YZrTe (yttrium zirconium telluride) (P4/nmm, No. 129) by DFT (PBEsol) → resistivity times mean free path, ρλ (along c) 37.79 10⁻¹⁶ Ω m²
CaScP (calcium scandium phosphide) (P4/nmm, No. 129) by r2SCAN meta-GGA → resistivity times mean free path, ρλ (along c) 46.38 10⁻¹⁶ Ω m²
SrAuCuGe₂ (strontium gold copper germanide) (I4̄m2, No. 119) by DFT (PBEsol) → resistivity times mean free path, ρλ (along c) 10.47 10⁻¹⁶ Ω m²
intermetallic Pt₅Al (P4/mmm, No. 123) by DFT (PBEsol) → resistivity times mean free path, ρλ (along c) 11.17 10⁻¹⁶ Ω m², Poisson's ratio (Hill average) 0.374, longitudinal speed of sound in a polycrystal 4.330 km/s, transverse speed of sound in a polycrystal 1.944 km/s, elastic Debye temperature 266.4 K
PdNi₃Ge₂ (palladium nickel germanide) (P4mm, No. 99) by r2SCAN meta-GGA → resistivity times mean free path, ρλ (along c) 33.41 10⁻¹⁶ Ω m²
MoNiGe₂ (molybdenum nickel germanide) (P4mm, No. 99), on the lattice of MoNiCu2 by DFT (PBEsol) (remark: doubtful) → resistivity times mean free path, ρλ (along c) 18.23 10⁻¹⁶ Ω m²
intermetallic TaCu₂Ga₃ (P4/mmm, No. 123) by DFT (PBEsol) → resistivity times mean free path, ρλ (along c) 9.996 10⁻¹⁶ Ω m²
intermetallic Ti₃Cu₂Pd (P4/mmm, No. 123), on the lattice of Ti3Ir2Pd by DFT (PBEsol) → resistivity times mean free path, ρλ (along c) 22.64 10⁻¹⁶ Ω m²
BaLa2Se3 (P-3m1) by r2SCAN meta-GGA → resistivity times mean free path, ρλ (along c) 48.67 10⁻¹⁶ Ω m²
intermetallic BaAlAu₂Zn (I4̄m2, No. 119), on the lattice of BaMgAu2Zn by r2SCAN meta-GGA → resistivity times mean free path, ρλ (along c) 30.75 10⁻¹⁶ Ω m²
SrSi (strontium monosilicide) (R3̄m, No. 166), on the lattice of SrAl by r2SCAN meta-GGA → resistivity times mean free path, ρλ (along c) 117.2 10⁻¹⁶ Ω m²
HfAgSi (P-6m2) by r2SCAN meta-GGA → resistivity times mean free path, ρλ (along c) 13.06 10⁻¹⁶ Ω m²
BaAl₂Ge₂ (barium aluminum germanide) (I4/mmm, No. 139) by DFT (PBEsol) → resistivity times mean free path, ρλ (along c) 26.79 10⁻¹⁶ Ω m²
intermetallic Zr₂W₃Al (R3̄m, No. 166) by DFT (PBEsol) (remark: doubtful) → resistivity times mean free path, ρλ (along c) 12.18 10⁻¹⁶ Ω m²
ZrSb2 (P4/nmm) by r2SCAN meta-GGA → resistivity times mean free path, ρλ (along c) 60.23 10⁻¹⁶ Ω m²
intermetallic LaZn₂Al₂ (P4/mmm, No. 123), on the lattice of SrZn2Al2 by r2SCAN meta-GGA → resistivity times mean free path, ρλ (along c) 26.71 10⁻¹⁶ Ω m²